1. the fcc Rh(111) / 11 atomic planes of N-terminated rock-salt TiN(111) / fcc Rh(111) junction, listed from the bottom up, matched at 9:7:9 surface cells, strained by up to 1.2%, each crystal's close-packed rows turned from the last one's by 19° then 19°, the two leads twinned: GGA-PBEsol (remark: the same calculation in r2SCAN missed its lab check; an idealized interface) W$_{ad}$ between the TiN and the upper Rh 2.48 J m⁻²
2. the gas-phase ion-pair formation e⁻ + SnFI2 → SnFI⁺ + I⁻ + e⁻: r²SCAN-D4//ωB97X-D3(BJ) (remark: not checked against measurements) thermochemical threshold E$_{th}$(0 K) 7.22 eV
3. tetragonal WSi$_2$ [No. 139], C11b phase, under uniaxial tensile stress along [101]: r²SCAN (remark: past the first instability in r2SCAN) length of the most stretched W–Si bond at 12.5% tensile strain 2.939 Å, length of the most stretched W–Si bond at 15% tensile strain 3.028 Å, length of the most stretched W–Si bond at 17.5% tensile strain 3.118 Å
4. 3-atom Ir cluster on β-Si$_3$N$_4$(10$\bar{1}$0) with 4.5 NH$_2$ and 4.5 NH per nm², most stable structure located, not reacted with the substrate: r²SCAN+rVV10 (remark: this method missed its lab check; an atom lies within the surface; may include a change of the surface itself; rests on an intact structure that is metastable against reacting with the surface) average adatom–adatom binding energy per atom of the cluster, isolated-adatom reference (positive = attractive) 1.66 eV, single-atom removal energy, referenced to an isolated adatom on the surface 3.02 eV
5. rhombohedral Li$_3$In$_2$ [No. 166], r2SCAN-relaxed structure: HSE06 + Boltzmann transport with a constant relaxation time (remark: the same calculation in r2SCAN missed its lab check on Hall coefficients for a constant mean free path) ordinary Hall coefficient R$_0$ at 295 K in a weak field parallel to a (negative for electron-like carriers) 1.89 ×10⁻¹⁰ m³/C, low-field ordinary Hall coefficient R$_H$ at 295 K for B ∥ c 5.00 ×10⁻¹⁰ m³/C, directional mean of the ordinary Hall coefficient for ω$_{cτ}$ ≪ 1 at 295 K (R$_H$ < 0 for electrons) 2.92 ×10⁻¹⁰ m³/C
6. diffusion of the Si vacancy along the Σ5 (210)[001] symmetric tilt grain boundary in fluorite NiSi2: RPBE (remark: not checked against measurements) defect segregation energy, E$_{seg}$, from the NiSi$_2$ bulk to the boundary (negative for attraction) -0.12 eV
7. F⁻-induced Si–N bond scission in Si(NH$_2$)F$_2$-NH$_2$ (a cluster representing silicon nitride) in water, plus 3 explicit H2O, etchant conc. 1 M, proceeding associatively: r²SCAN-D4/SMD//B3LYP-D4 (remark: this method missed its lab check; the change with temperature is unreliable; ωB97M-V's Si-N barriers are far below those from measured etch rates) decadic logarithm of the Eyring–Polanyi rate per bond in s⁻¹ at 80 °C with etchant at 1 mol dm⁻³ 5.4
8. otherwise H-covered Si(001)-2×1 with rebonded SB steps, reaction SbH3(g) → SbH2* + H* (dissociative adsorption) at two neighbouring rebonded atoms at a step's foot (bare Si and bare Si), 4.73 nm² cell: r²SCAN+rVV10 interatomic distance of the newly created Sb-Si bond in the reaction product 2.59 Å, interatomic distance of the newly created H-Si bond in the reaction product 1.49 Å
9. Al3Sc [Pm-3m], C trapped at a vacancy of Al, C next to 3 Al and 2 Sc: r²SCAN+rVV10 on rescaled r²SCAN geometries (remark: not checked against measurements) E$_b$ of interstitial C to the vacancy (no ZPE, E$_b$ > 0 for attraction) 0.11 eV, E$_b$(C–vacancy) for interstitial C (positive = bound, incl. r²SCAN ZPE) 0.11 eV
10. tungsten at the (11$\bar{2}$2)[1$\bar{1}$00] symmetric tilt grain boundary in hcp ruthenium, Γ = 1/0.95 atoms/nm²: r²SCAN (remark: this method missed its lab check) solute segregation energy to the lowest-energy site from a substitutional site in bulk Ru (negative if bound) -0.16 eV
11. C-type Y$_2$O$_3$, Al substituting for Y (Al$_\text{Y}$), lowest formation energy configuration for each q: DD-r²SCAN (remark: not checked against measurements) relaxation volume for q = +1, E$_F$ at the VBM -11.6 Å³, relaxation volume at charge +1, Fermi level at the bottom of the conduction band -7.0 Å³
12. MoOCl$_4$* → MoOCl$_3$* + Cl* on Mo(321): rev-vdW-DF2 (remark: it probably has a faster way to split; further bonds break past the saddle) r(Mo···Cl) of the scissile bond in the transition structure 2.98 Å, rigid-slab imaginary frequency at the first-order saddle point, given as a positive number 76 cm⁻¹, net QTAIM charge on the adsorbate in the transition state -2.22 e, ΔZPE‡ (forward) -0.01 eV
13. InAs (F-43m) with Si on 6.25% of the As sites (1.1×10²¹ cm⁻³), periodic array of neutral dopants, at the undoped r2SCAN+rVV10 lattice, no spin-orbit coupling: LAK on r²SCAN geometries (remark: the same calculation in HSE06 missed its lab check) calculated hole-induced band gap change in the pristine host (jellium model, equal carrier density) 0.009 eV, optical band gap widening (undoped host, same hole concentration, jellium background) 0.541 eV, optical effective mass for the same hole doping modelled by a uniform neutralising background instead of dopants 0.521 m0, unscreened ħω_p (undoped host, same hole concentration in jellium) 1.72 eV
14. amorphous InGaZnO4, O atom (bonded to 1 In, 1 Ga and 2 Zn at 1.88 to 2.45 Å), defect-free, quenched sample 3: r²SCAN with semicore states (remark: such values missed their lab check; a learned potential made the glass) nuclear quadrupole coupling constant C_Q of ¹⁷O 1.84 MHz
15. Ni(acac)2 adsorbed on Ni/Si-terminated NiSi(111) precovered with 2.6 H per nm², 1.54 nm² cell, acac: acetylacetonate: RPBE//rev-vdW-DF2 (remark: the same calculation in rev-vdW-DF2 missed its lab check on clean surfaces) binding energy to the surface (negative if bound) 0.43 eV
16. gaseous 1,1-dimethylhydrazine (Me2NNH2), N atom (bonded to N and 2 C), gas phase, single molecule: r²SCAN+rVV10 r(N-N) 1.43 Å, length of the N–C bond 1.45 Å
17. C15 LaNi$_2$ [No. 227], r2SCAN-relaxed structure: r²SCAN with spin–orbit coupling + Boltzmann transport with a constant mean free path (remark: the same calculation in r2SCAN missed its lab check) initial slope dρ_H/dB of the ordinary Hall resistivity at 295 K (negative if electron-like) 2.80 ×10⁻¹⁰ m³/C
18. 4H-SiC [No. 186], Be substituting for C (Be$_\text{C}$), at the k site of C, total magnetic moment 1 μ_B for q = +3 and 0 μ_B for q = +2: HISS (remark: it has rearranged away from the named sites; a lower electronic state was found; such values missed their lab check) luminescence band width at 0 K for capture of an electron by the defect with charge +3 0.46 eV
19. gas-phase reaction InEt2(hmds) + H2O → InEt2(OH) + SiMe3(NHSiMe3), hmds: bis(trimethylsilyl)amido: ωB97M-V//PBE0-D3(BJ) (remark: not checked against measurements) reaction enthalpy at 298 K 2.3 kJ mol⁻¹, Gibbs free energy of reaction at 298 K and 1 bar -13 kJ mol⁻¹, Gibbs free energy of reaction at 500 K and 1 bar -26 kJ mol⁻¹, Gibbs free energy of reaction at 700 K and 1 bar -39 kJ mol⁻¹
20. reaction Rh(acac)3* + H* → Rh(acac)2* + Hacac* on Rh(111), Hacac: acetylacetone (enol), acac: acetylacetonate: r²SCAN+rVV10//rev-vdW-DF2 (remark: this method puts whole depositions too far uphill; the slab's lower magnetic state isn't used) ΔE of reaction with adsorbates at infinite separation -1.36 eV
21. model Cu native oxide (Cu$_2$O(100), [μ-OH] = 5.6 nm⁻²) vs. a-SiO$_2$ ([OH] = 4.1 nm⁻²), initial uptake of MoCl5 after the inhibitor aniline (100 Pa; a layer with a one-molecule gap in each cell wherever it stays), precursor supplied at 10 Pa: transition-state theory on optB88-vdW//r²SCAN+rVV10 (no better than guessing on published processes) (remark: r2SCAN+rVV10 missed its lab check on sticking probabilities; first steps on ideal surfaces, not a film's selectivity; one patch of a glass that a learned potential made; the limits are for a further step that takes 1 s or no time; the slab has a lower form; this approach missed its lab check on selectivity; uptake on SiO2 may be too low; uptake on oxidised Cu is rough) lower bound of log10 of the oxidized-Cu-to-SiO$_2$ uptake-rate ratio at 400 °C -0.7, upper bound of the log10 uptake-rate ratio of oxidised Cu to SiO$_2$ at 400 °C 0.4
22. fluorinated β-Ga$_2$O$_3$(010) with 11.6 F/nm², ligand transfer F* + TiCl4 → Cl* + TiFCl3, which hands Cl to a top Ga atom (originally bonded to 3 F and 2 O), 1.37 nm² supercell: transition-state theory on rev-vdW-DF2//r²SCAN+rVV10 (remark: r2SCAN+rVV10 missed its lab check on barriers; a higher saddle may lie on the way; a lower path may exist; the products lie above the transition state; the saddle may be that of another motion; the surface is metastable, as it has a lower form) log10 of the rate constant (s⁻¹) from the adsorbed state at 150 °C 6.8, log10 of the rate constant (s⁻¹) from the adsorbed state at 250 °C 7.9, log10 of the rate constant (s⁻¹) from the adsorbed state at 350 °C 8.7
23. Sn-substituted Ruddlesden-Popper Sr$_4$Ti$_3$O$_{10}$ (1 Sn on Ti sites per 2 f.u.), space group C2/m, zero stress: r²SCAN+rVV10 (remark: not checked against measurements) normalized projection of the VBM onto O atoms 0.98, Ti contribution to the conduction band minimum 0.95
24. slab model of the orthorhombic Pca21 ZrO$_2$ (111) surface (free-standing, 8 cation layers), 4 adsorbed H$_2$O per face in a 46 Å² cell, negative face given 1 H⁺ taken from the positive face, polar direction c: r²SCAN+rVV10 (remark: not checked against measurements) average bond length d$_{avg}$ of O coordinated to 3 metal atoms at the surface with negative polarization charge 2.13 Å, mean QTAIM charge of O coordinated by 3 cations at the negative-polarization surface -1.32 e, average bond length d$_{avg}$ of O coordinated to 4 metal atoms at the surface with negative polarization charge 2.18 Å, mean QTAIM charge of O coordinated by 4 cations at the negative-polarization surface -1.34 e, mean bond distance to the cation for 1-coordinate OH on the negatively polarised face 2.18 Å, average Bader charge q$_B$ of OH attached to 1 cation on the negatively polarised face -0.69 e